threefold-coordinated Ge with two Si and one Ge neighbours and an unpaired dangling bond, near SiO2 on relaxed Si0.5Ge0.5(001), 0.9 Å into the Si0.5Ge0.5 from interface 1, total charge 0, reaction: Ge-H → bare Ge + H in a nearby bond by HISS + transition-state theory with a kT/h prefactor (remark: one path at one site in one model; the same calculation in HSE06 missed its lab check) -> common logarithm of the forward rate coefficient in s⁻¹, with zero-point correction, at 125 °C -18.0, common logarithm of the forward rate coefficient in s⁻¹, with zero-point correction, at 400 °C -5.1
•Si≡O3 defect near the SiO2/Si(110) interface, 4.3 Å into the amorphous SiO2 from interface 2, total charge 0, reaction: Si-H + HF → Si-F + H2 by r²SCAN + transition-state theory with a kT/h prefactor (remark: one path at one site in one model; the reactants have a lower arrangement; not checked against measurements) -> common logarithm of the forward rate coefficient in s⁻¹, with zero-point correction, at 125 °C -1.2, common logarithm of the forward rate coefficient in s⁻¹, with zero-point correction, at 400 °C 4.8
an O vacancy near the interface of SiO2 on Si0.75Ge0.25(001) strained to Si, 0.9 Å into the Si0.75Ge0.25 from interface 1, total charge 0, reaction: Si-Si + H2O → Si-OH + H-Si by r²SCAN+rVV10 + transition-state theory with a kT/h prefactor (remark: one path at one site in one model; the bonds that change differ from those named; the reactants have a lower arrangement; not checked against measurements) -> common logarithm of the forward rate coefficient in s⁻¹, with zero-point correction, at 125 °C 9.2, common logarithm of the forward rate coefficient in s⁻¹, with zero-point correction, at 400 °C 11.0
regular Si-N bond near the nitrided SiO2/4H-SiC interface on the polar faces, 1.2 Å into the 4H-SiC from interface 2, the C face, (000-1), of 4H-SiC against nitrided SiO2, total charge 0, reaction: among the atoms of Si-N + H2O, a step that breaks O-H and forms N-H and Si-O by r²SCAN+rVV10 + transition-state theory with a kT/h prefactor (remark: one path at one site in one model; a more direct path may be much lower; not checked against measurements) -> common logarithm of the forward rate coefficient in s⁻¹, with zero-point correction, at 125 °C 8.9, common logarithm of the forward rate coefficient in s⁻¹, with zero-point correction, at 400 °C 10.8, common logarithm of the zero-point-corrected back-reaction rate in s⁻¹ at 125 °C 11.0, common logarithm of the zero-point-corrected back-reaction rate in s⁻¹ at 400 °C 12.0